Computed values

Compound & System & Method & Remark & Result \\
\hline
amorphous HfO2 with 6.7×10¹⁴ OH/cm² & reaction [C4H9S]* + GaMe3 → Me* + [C4H9S]GaMe2 (GaMe3 = trimethylgallium) at a full inhibitor layer of butanethiol (bound by BuSH + OH* → C4H9S* + H2O; 3.3 per nm²), 1.19 nm² periodic slab model & optB88-vdW//r2SCAN+rVV10 & not checked against measurements; one patch of a glass that a learned potential made & reaction energy (from the separated reactants to the separated products) 0.89 eV \\
bare W(110) & reaction AlMe2(OiPr) → AlMe(OiPr)* + Me* (AlMe2(OiPr) = isopropoxodimethylaluminium) at a full inhibitor layer of aniline (bound by aniline → C6H6N* + ½ H2; 2.7 per nm²), 1.48 nm² cell & optB88-vdW//r2SCAN+rVV10 & not checked against measurements; the inhibitors move aside, over an unknown barrier & reaction energy (from the separated reactants to the adsorbed products) -0.30 eV \\
bare TiN(100) slab & reaction [C2H5S]* + MoCl5 → Cl* + [C2H5S]MoCl4* at a full inhibitor layer of diethyl disulfide (bound by Et2S2 → 2 C2H5S*; 2.8 per nm²), less one molecule per cell,, 1.78 nm² periodic slab model & optB88-vdW//r2SCAN+rVV10 & not checked against measurements & reaction energy (from the separated reactants to the separated products) -0.60 eV \\
bare Cu(111) & reaction HfCl4 → HfCl3* + Cl* at a full inhibitor layer of 1,3-diisopropylimidazol-2-ylidene (bound by IiPr → IiPr*; 1.3 per nm²), 1.48 nm² cell & rev-vdW-DF2//r2SCAN+rVV10 & not checked against measurements & reaction energy (from the separated reactants to the adsorbed products) -0.61 eV \\
amorphous SiO2 dried to 1.4 free OH per nm², with strained Si atoms exposed & reaction Hf(MeCp)2Me(OMe) → Hf(MeCp)2(OMe)* + Me* (opening one of the surface's Si-O bonds; Hf(MeCp)2Me(OMe) = methoxo(methyl)bis(methylcyclopentadienyl)hafnium), 1.45 nm² periodic slab model & r2SCAN+rVV10 & not checked against measurements; one patch of a glass that a learned potential made; the slab has a lower form & reaction energy (from the separated reactants to the adsorbed products, with the surface annealed) -3.45 eV \\
clean Ru(0001) surface & reaction Mn(EtCp)2 → C14H17Mn* + H* (by C-H scission; Mn(EtCp)2 = bis(ethylcyclopentadienyl)manganese), 1.01 nm² periodic slab model & rev-vdW-DF2//r2SCAN+rVV10 & not checked against measurements; other bonds change too; the gas's spin state is unsure & reaction energy (from the separated reactants to the adsorbed products, with the surface annealed) -4.85 eV \\
hydroxylated rutile SnO2(110) surface, terminal OH density 4.7 nm⁻² and bridging OH density 4.7 nm⁻² & reaction O-H* + MoOCl4 → O-MoCl4(OH)*, 1.29 nm² periodic slab model & optB88-vdW//r2SCAN+rVV10 & not checked against measurements; other bonds change too; sensitive to the slab's thickness & reaction energy (from the separated reactants to the adsorbed products) -0.44 eV \\
Mo(110), with half a layer of O in threefold hollows (2×1) & reaction [C6H6N]* + MoO2Cl2 → Cl* + [C6H6N]MoO2Cl at a full inhibitor layer of aniline (bound by aniline → C6H6N* + ½ H2; 3.9 per nm²), less one molecule per cell,, 1.82 nm² cell & rev-vdW-DF2//r2SCAN+rVV10 & not checked against measurements & reaction energy (from the separated reactants to the separated products) 0.39 eV \\